r²SCAN+rVV10 gives TaCl5 adsorbed on bare RuAl(110) (coverage 1.00 per nm², intact) (remark: at best metastable, as a reacted form is lower in r2SCAN+rVV10) a deformation energy of the surface of 0.77 eV, a deformation energy of the adsorbate of 2.17 eV, an interaction energy of the deformed adsorbate and surface of -6.48 eV, a nonlocal dispersion term of the adsorption energy of -0.76 eV, a zero-point energy change on adsorption of 0.02 eV and a highest harmonic wavenumber of the adsorbate of 337 cm-1. PBE0-D3(BJ) on r²SCAN+rVV10 geometries gives the reaction Si-H + HF → Si-F + H2 of one molecule with one Si-H bond in amorphous hydrogenated silicon with 10 at.% hydrogen content (simulated as H12Si108) (avg. over 3 typical bond sites) (remark: barely checked against measurements; a learned potential made the glass; some cells of the glass have a lower form; probably about 0.2 eV too low, to judge by coupled cluster on molecules) a transition-state energy (relative to the free gas and the empty glass) of 1.43 eV. r²SCAN+rVV10 predicts that P42/nmc tetragonal ZrO2, Mn on 9.38% of cation sites, compensating O vacancies on 4.69% of O sites (zero external stress, random alloy modelled by one Zr29Mn3O61 SQS) (remark: an electronic state is unsure) has a density of 5.915 g/cm³ and an effective polar phonon frequency of 224 cm-1. r²SCAN gives an O atom (bonded to 2 Ga and 1 Zn; 2.93 Å from the defect) at interstitial H (charge -1; as H on metal; nearest metals Zn at 1.8 Å, In at 1.9 Å, Zn at 2.9 Å, Ga at 3.0 Å and Zn at 3.2 Å) in amorphous In-Ga-Zn-O (In:Ga:Zn = 1:1:2) (remark: not checked against measurements; a learned potential made the glass; usually not the lowest form at this charge; without the cell's charged background, about 0.2 eV higher per unit of positive charge; with the core hole its sign may differ) an initial-state O 1s binding-energy shift (relative to its element's mean in the defect-free film) of -0.04 eV and an initial-state O 1s binding-energy shift (relative to the same atom without the defect) of -0.08 eV. r²SCAN on r²SCAN+rVV10 geometries gives a surface Ni atom (bonded to 6 Al and 4 Ni, and to Si of the adsorbate; 0.1 Å below the adsorbate-free surface's top heavy atom) beside reacted SiH3Cl (split into SiH3 (on Ni) and Cl (on Al and Ni)) on bare NiAl(110) surface (surface coverage 1.08 nm⁻²) (remark: other products may be lower) a Bader charge of Ni (ground state) of -1.82 e and a Bader charge of Ni (with the core hole, counting its charge) of -0.99 e. PBE0-D3(BJ)//ωB97X-D3(BJ) gives the gas-phase dissociative ionization e⁻ + Si(OH)(OtBu)2 → Si(OH)(OtBu)⁺ + OtBu + 2 e⁻ (remark: not checked against measurements) a thermochemical threshold energy at 0 K of 11.18 eV. RPBE on r²SCAN+rVV10 geometries gives a (001)-oriented ferroelectric BaTiO3 film (P4mm) sandwiched between short-circuited nickel-terminated NiAl(001) electrodes (abrupt interfaces, CsCl-type NiAl strained to match a single-domain, BaO-terminated film of 17 cation planes) (remark: the same calculation in r2SCAN+rVV10 missed its lab check; includes any change in the interface's bonding) a change in the electron barrier on polarization switching (pointing away from the electrode minus toward it) of 0.21 eV. HISS predicts that an In dangling bond (backed by two As and one O) with added F near the interface of HfO2 on In-terminated InAs(001) (0.2 Å into the InAs from interface 1, its upper cation-terminated (001) face against HfO2) (remark: one site in one model; the site was built around H, so may be tight; a lower structure may be missing; the passivant also bonds to other atoms; not checked against measurements) has a binding energy (positive if bound) relative to a free F atom (charge 0 before and after) of 5.09 eV, a binding energy (positive if bound) relative to a free F atom (Fermi level at the VBM of InAs) of 3.89 eV, a binding energy (positive if bound) relative to a free F atom (Fermi level at mid-gap of InAs) of 4.17 eV and a binding energy (positive if bound) relative to a free F atom (Fermi level at the CBM of InAs) of 4.44 eV. a mean-field microkinetic model on RPBE//rev-vdW-DF2 (worse than guessing on published processes) gives thermal ALD of IrSi on Si-terminated IrSi(011) (axes b < a < c) from Ir(EtCp)(cod), then SiH4, then H2 (doses: 10 Pa for 2 s then 100 Pa for 10 s then 100 Pa for 10 s, with 5 s purges, cod: 1,5-cyclooctadiene) (remark: this model missed its lab check; growth from the precursor alone may be false; the model has no sink for the precursor's carbon, so any that stays limits growth; no growth of IrSi; that may be false, as this functional puts deposition too far uphill; not yet steady) a net Ir growth per cycle (100 °C) of 0.00 atoms/nm² and a net Si growth per cycle (100 °C) of 0.0087 atoms/nm². CCSD(T)//ωB97X-D3(BJ) predicts that the H-loss channel forming SiH(NH2)2⁻ in DEA to gaseous SiH2(NH2)2 (remark: not checked against measurements) has a thermochemical threshold energy at 0 K of 3.14 eV. r²SCAN+rVV10 predicts that a 5-layer stack of BN in Ab Bc Ab Bc Ab stacking (stacking order: bottom → top, anions: uppercase) (remark: not checked against measurements) has a mean electrostatic potential at layer 2's atoms minus layer 1's (from the bottom) of 139.1 mV, an electron transfer upward from layer 1 to layer 2 of -3.29 ×10¹² cm⁻², a mean electrostatic potential at layer 3's atoms minus layer 2's (from the bottom) of -114.6 mV, an electron transfer upward from layer 2 to layer 3 of 3.26 ×10¹² cm⁻², a mean electrostatic potential at layer 4's atoms minus layer 3's (from the bottom) of 114.6 mV and an electron transfer upward from layer 3 to layer 4 of -3.26 ×10¹² cm⁻². transition-state theory on rev-vdW-DF2//r²SCAN+rVV10 gives the reaction HexSH → C6H13S* + H* (by S-H scission; HexSH = hexanethiol) on clean Ru(0001) (in-plane cell area 1.01 nm², pressure of the gas 10 Pa) (remark: this method missed its lab check on sticking probabilities; a lower path may exist; with estimated vibrations) a log10 of the net rate per site in s⁻¹, ignoring competing reactions (150 °C) of 4.4, a log10 of the net rate per site in s⁻¹, ignoring competing reactions (250 °C) of 4.3, a log10 of the net rate per site in s⁻¹, ignoring competing reactions (350 °C) of 4.3 and a log10 of the net rate per site in s⁻¹, ignoring competing reactions (450 °C) of 4.3. RPBE on rescaled r²SCAN geometries gives mode I cleavage on (10-10) in zinc in P63/mmc, #194 (fracture between adjacent planes of atoms initially 1.51 Å apart) (remark: not checked against measurements) a rigid work of separation (both faces together, unrelaxed) of 1.373 J/m² and a peak traction (in rigid separation, estimated at r2SCAN's peak opening) of 11.0 GPa. HSE gives an O atom (bonded to 2 Si at 1.64 to 1.65 Å with an angle of 167°; 2.5 Å into the amorphous SiO2 from the Si0.75Ge0.25/SiO2 interface at the channel's lower face) in a stack of HfO2/SiO2/strained-Si0.75Ge0.25(001) stack (Si in-plane lattice parameter) (remark: one small model of the interface; the alloy is an ordered stand-in) an intrinsic-atomic-orbital (IAO) charge of O (ground state) of -0.91 e. HSE predicts that Cu_Ga + H near the interface of amorphous Al2O3 on amorphous InGaZnO4 (at a depth of 1.9 Å in amorphous InGaZnO4 from interface 1) (remark: one site in one model; an unsure charge correction; not checked against measurements) has a binding energy (positive if bound) relative to a free H atom (charge -1 before and after) of 3.12 eV and a binding energy (positive if bound) relative to a free H atom (Fermi level at the CBM of amorphous InGaZnO4) of 3.46 eV. ωB97X-D3(BJ) gives the gas-phase proton-transfer reaction In(CH3)3 + CH3OH → In(CH3O)(CH3)2 + CH4 a reaction entropy at 298 K and 1 bar of -27.9 J/(mol K) and a zero-point contribution to the reaction enthalpy of 0.3 kJ/mol.